{"compound": "In3Se", "space_group": "R-3m", "system": "(10-10) slab, slab thickness = 5.7 Å", "method": "r2SCAN", "density of states within about 0.2 eV of the Fermi level [states/eV per atom]": 0.299}
{"compound": "Pb3SnS3Se", "space_group": "R3m", "system": "(11-20) slab, slab thickness = 8.4 Å", "method": "HSE06", "calculated smallest direct gap [eV]": 1.823}
{"compound": "SbAt3", "space_group": "R-3", "system": "two-dimensional structure, 1-layer slab", "method": "optB88-vdW", "electron affinity [eV]": 4.26}
{"compound": "NaAg2Cl3", "space_group": "I4/mmm", "system": "(001) slab, slab thickness = 16.4 Å", "method": "r2SCAN-L", "ionization energy [eV]": 5.70}
{"compound": "CuAsO4", "space_group": "I-4", "system": "Ag substituting for Cu, 1 in 4", "method": "PET-OMat-S (machine-learned potential)", "substitution energy [eV]": 0.99}
{"compound": "CaVF4", "space_group": "I4_1md", "method": "r2SCAN+rVV10", "largest spin moment on one atom [μB]": 2.420}
{"compound": "Ba4HfSnRu2O12", "space_group": "R-3m", "method": "r2SCAN", "volume [Å³ per atom]": 14.5}
{"compound": "Ag2GeS2Te", "space_group": "Imm2", "system": "(100) surface, 8.3 Å film", "method": "HSE06", "surface energy [J/m²]": 0.24}
{"compound": "CoPd2Ni", "space_group": "P-6m2", "system": "Pt substitutional on Ni (Pt_Ni), on 1 of 9 sublattice sites", "method": "r2SCAN", "lattice constant a [Å]": 2.678, "lattice constant c [Å]": 8.547, "mean distance from the doped site to its 12 nearest neighbours [Å]": 2.707, "change in volume per atom [%]": 0.964}
{"compound": "Y2ScRh3", "space_group": "P4/mmm", "system": "(101) slab, slab thickness = 9.4 Å", "method": "WC", "remark": "doubtful", "density of states within about 0.2 eV of the Fermi level [states/eV per atom]": 0.535}
{"compound": "MgMo2Rh3", "space_group": "P4/mmm", "method": "PBEsol", "density of states within about 0.4 eV of the Fermi level [states/eV per atom]": 0.652}
{"compound": "CaSb2F12", "space_group": "P-1", "system": "sheet, 1 layer", "method": "HISS+SOC", "electron affinity [eV]": 4.59}
{"compound": "Mo2S3Se", "space_group": "Pmc21", "system": "neutral S vacancy (site 2 of 3), 24-atom cell, from the pure elements", "method": "PET-MAD-S 1.6+D3(BJ) (machine-learned potential)", "formation energy [eV]": 3.09}
{"compound": "AuIn", "space_group": "Cmcm", "system": "(001) slab, slab thickness = 12.8 Å", "method": "HSE06", "remark": "doubtful", "density of states within about 0.2 eV of the Fermi level [states/eV per atom]": 0.328}
{"compound": "YFeF6", "space_group": "C2/m", "system": "(100) slab, slab thickness = 7.9 Å", "method": "HISS", "remark": "doubtful: it includes the strain energy of another functional's geometry", "surface energy [J/m²]": 1.06}
{"compound": "Ba4PtPdBr2", "space_group": "P2/m", "method": "vdW-DF-cx", "density of states within about 0.4 eV of the Fermi level [states/eV per atom]": 0.516}
{"compound": "V3CrMn", "space_group": "Cmcm", "system": "(001) surface, 8.1 Å film", "method": "PET-OMat-S (machine-learned potential)", "surface energy [J/m²]": 2.88}
{"compound": "AuZn5", "space_group": "P-62m", "system": "(10-10) slab, slab thickness = 16.5 Å", "method": "vdW-DF2", "calculated band gap [eV]": 0.00}
{"compound": "Y2SiS", "space_group": "I41/amd", "method": "r2SCAN", "elastic constant C33 [GPa]": 179.3, "elastic constant C44 [GPa]": 39.66, "Poisson's ratio (Hill average)": 0.218, "longitudinal speed of sound in a polycrystal [km/s]": 5.969, "transverse speed of sound in a polycrystal [km/s]": 3.585, "elastic Debye temperature [K]": 413.5}
{"compound": "HfZrSSe3", "space_group": "Cm", "system": "two-dimensional structure, 1-layer slab", "method": "HSE06+D3", "cleavage energy [J/m²]": 0.24}
{"compound": "SrCu3O4", "space_group": "Pm-3n", "system": "neutral O vacancy (V_O), 32-site supercell", "method": "r2SCAN", "mean outward shift of the defect site's first shell of neighbours [Å]": 0.162, "largest shift of a host atom [Å]": 0.224}
{"compound": "CuFeCoGe2", "space_group": "Pmma", "method": "r2SCAN+rVV10", "density of states within about 0.4 eV of the Fermi level [states/eV per atom]": 0.557}
{"compound": "Zr2N2O", "space_group": "C2/m", "system": "(010) slab, slab thickness = 8.5 Å", "method": "HSE06", "mean distance to the nearest neighbour [Å]": 2.056, "distance between the film's outermost nuclei [Å]": 6.763, "shortest distance between two atoms [Å]": 2.009}
{"compound": "SrYAgSe3", "space_group": "P21/m", "system": "(010) surface, 8.2 Å film", "method": "TASK", "ionization energy [eV]": 5.24}